Calculated properties

| compound | space group | case | functional | remark | EA [eV] | lab value |
|---|---|---|---|---|---|---|
| (0001)-oriented trigonal As2Se3 surface | P-3m1 | Se-terminated, with As beneath, from the bulk band edges | r2SCAN+rVV10 | - | 4.6 | - |
| (10-1)-oriented triclinic BaMoF6 surface | P-1 | F-terminated, with F, F and BaMo beneath, from the bulk band edges | HSE06 | - | 4.9 | - |
| (221)-oriented orthorhombic Li4GeO4 surface | Cmcm | terminated by a half-occupied layer of Li, with Li, 2 O (out of LiO2), Li (out of LiO2), O, Li, GeO, a half-occupied layer of Li and GeO beneath, from the bulk band edges | r²SCAN | - | 0.0 | - |
| NiSO4 | Cmcm | (001) surface, ending in half a plane of Ni over O, from the bulk band edges | HSE06 | - | 2.4 | - |
| Cd2Ge2AsP3 | C2 | (100) surface, ending in half a plane of P over CdGe, from the bulk band edges | r²SCAN | - | 4.4 | - |
| (001)-oriented orthorhombic KCdCl3 surface | Pnma | Cl-terminated, with K beneath, from the bulk band edges | HSE06 | - | 2.6 | - |
| Zn3In2O6 | P21/m | (001) surface, ending in 3 O over 3 Zn, from the bulk band edges | HSE06 | - | 4.8 | - |
| Tl2TiO3 | Pnma | (101) surface, ending in Tl over Tl and O, from the bulk band edges | HSE06 | - | 2.2 | - |
| (100)-oriented monoclinic Cu2HgSiSe2S2 surface | C2 | terminated by a half-occupied layer of Cu, with Se beneath, from the bulk band edges | HSE06 | - | 4.1 | - |
| In2MoO6 | P42/mnm | (110) surface, ending in O over 2 O, from the bulk band edges | r²SCAN | - | 6.2 | - |
| (021)-oriented monoclinic MnF5 surface | P21 | F-terminated, with a half-occupied layer of F, F, F (out of MnF), a half-occupied layer of F, Mn, a half-occupied layer of F, F, MnF3 (out of MnF4) and F beneath, from the bulk band edges | r2SCAN+rVV10 | The electron affinity lies outside the usual range, so it may be wrong | 9.2 | - |
| (011)-oriented orthorhombic K2CuNbS4 surface | Fddd | K-terminated, with S beneath, from the bulk band edges | r2SCAN+rVV10 | - | 2.1 | - |
| (101)-oriented tetragonal YTaO4 surface | I41/a | O-terminated, with Y beneath, from the bulk band edges | HSE06 | - | 0.4 | - |
| (100)-oriented tetragonal RbNaS surface | P4/nmm | terminated by a half-occupied layer of RbNaS, with RbNaS beneath, from the bulk band edges | HSE06 | - | 0.8 | - |
| (20-1)-oriented monoclinic Cs2GeSe3 surface | C2/m | Cs-terminated, with Se beneath, from the bulk band edges | HSE06 | - | 2.0 | - |
| (110)-oriented monoclinic YMoN3 surface | C2/c | terminated by a half-occupied layer of N, with Y beneath, from the bulk band edges | r²SCAN | - | 3.5 | - |
| (010)-oriented γ-CoV2O6 surface | - | terminated by O (out of 3 O), with 2 O (out of 3 O) and V beneath, from the bulk band edges | HSE06 | - | 5.3 | - |
| (001)-oriented tetragonal Sr2Cu2ZnO2S2 surface | I4/mmm | terminated by a half-occupied layer of S, with Sr beneath, from the bulk band edges | r²SCAN | - | 2.9 | - |
| defect chalcopyrite ZnGa2Se4 | I-4 | (102) surface, ending in ZnGa2Se3 over Se, from the bulk band edges | HSE06 | - | 4.1 | - |
| (103)-oriented tetragonal Ba2Zn3As2O2 surface | I4/mmm | terminated by a half-occupied layer of ZnO, with BaZn beneath, from the bulk band edges | HSE06 | - | 2.5 | - |
| (101)-oriented tetragonal Ca4BiSbO surface | I4mm | Ca-terminated, with Sb beneath, from the bulk band edges | r2SCAN+rVV10 | - | 2.0 | - |
| (001)-oriented orthorhombic Ag(AsF6)F surface | Pnma | terminated by 2 F (out of AsF2), with F, As (out of AsF2) and F beneath, from the bulk band edges | r²SCAN | - | 8.8 | - |
| ceria (CeO2) | Fm-3m | (331) surface, ending in O over Ce, from the bulk band edges | r²SCAN | - | 3.7 | CeO2 (Fm-3m): electron affinity = 4 eV (from conduction band minimum versus vacuum) |
| PbS | Cmcm | (131) surface, ending in Pb over S, from the bulk band edges | HSE06 | - | 3.5 | PbS (Fm-3m): electron affinity = 4.6 eV (300 K) |
| (110)-oriented monoclinic NiSiO3 surface | C2/c | O-terminated, with Ni and O beneath, from the bulk band edges | r2SCAN+U | - | 4.0 | - |
| MgTeO4 | P2/c | (11-1) surface, ending in O over O and O, from the bulk band edges | HSE06 | - | 5.2 | - |
| ZnCoF6 | R-3 | (01-12) surface, ending in F over 2 F, from the bulk band edges | HSE06 | - | 7.7 | - |
| (001)-oriented monoclinic SrFe3O(PO4)3 surface | P21/m | O-terminated, with O and P beneath, from the bulk band edges | r2SCAN+U | - | 5.5 | - |
| (110)-oriented tetragonal Ag2MgGeS4 surface | I-4 | terminated by a half-occupied layer of AgMg, with S beneath, from the bulk band edges | r²SCAN | - | 4.7 | - |
| (100)-oriented cubic ZrAuIn surface | F-43m | terminated by a half-occupied layer of Au, with ZrIn beneath, from the bulk band edges | HSE06 | - | 4.0 | - |
| NiSnF6 | R-3 | (10-14) surface, ending in half a plane of F over half a plane of F and NiSnF2, from the bulk band edges | HSE06 | - | 5.1 | - |
| (001)-oriented monoclinic Al2Te5 surface | C2/m | terminated by a half-occupied layer of Te, with Te and AlTe beneath, from the bulk band edges | r2SCAN+rVV10 | - | 4.0 | - |